delafossite copper indium oxide, (10-10) face, 5.8 Å slab by SevenNet-l3i5 (machine-learned potential) -> surface energy 1.1 J/m²
CoPtSi4 in R-3m, (11-20) surface, 7.8 Å film by GGA-PBE -> surface energy 1.3 J/m²
GeSiO4 in C2/m, (100) face, 8.7 Å slab by SevenNet-0 (machine-learned potential) -> surface energy 1.6 J/m²
YSc2N3 in P-3m1, (10-10) face, 5.6 Å slab by GGA-PBE (remark: doubtful: it includes the strain energy of another functional's geometry) -> surface energy 3.0 J/m²
InScN2 in P3m1, (11-20) surface, 7.1 Å film by GGA-PBEsol -> surface energy 1.5 J/m²
TaNb in Pm-3m, (110) surface, 11.6 Å film by GGA-PBEsol -> surface energy 2.5 J/m²
rock-salt titanium nitride in Fm-3m, (110) face, 5.9 Å slab by MEAM (force field) -> surface energy 2.6 J/m²
tin diselenide (SnSe2) in I-42d, (110) face, 10.2 Å slab by PBE+D3 (remark: doubtful: it includes the strain energy of another functional's geometry) -> surface energy 0.6 J/m²
Fe3NiP2 in Pmn2_1, (100) face, 7.0 Å slab by PET-OMat-S (machine-learned potential) -> surface energy 1.9 J/m²
tantalum pentoxide (Ta2O5) in Pmmn, (010) face, 6.6 Å slab by revPBE (remark: doubtful: it includes the strain energy of another functional's geometry) -> surface energy 0.5 J/m²
MgIn5 in P-62m, (10-10) face, 5.0 Å slab by GGA-PBE -> surface energy 0.4 J/m²
indium bismuthide (InBi) in P4/nmm, (100) face, 14.7 Å slab by GGA-PBE (remark: doubtful: it includes the strain energy of another functional's geometry) -> surface energy 0.4 J/m²
InAlPSb in R3m, (11-20) face, 10.5 Å slab by r²SCAN (remark: doubtful: it includes the strain energy of another functional's geometry) -> surface energy 0.4 J/m²
orthorhombic NaO4Cl, (001) face, 14.2 Å slab by MACE-MPA-0 (machine-learned potential) -> surface energy 0.2 J/m²
rock-salt cesium chloride in Fm-3m, (001) face, 3.5 Å slab by LDA (remark: doubtful: it includes the strain energy of another functional's geometry) -> surface energy 0.2 J/m²
BaTl2 in P6_3/mmc, (11-20) face, 5.2 Å slab by PET-OMAD-S (machine-learned potential) -> surface energy 0.6 J/m²